First-principles data

## Zn5S2Se2Te [I4mm]
DFT (PBE) results
remark: doubtful: it includes the strain energy of another functional's geometry
formation energy per atom: -0.4 eV atom⁻¹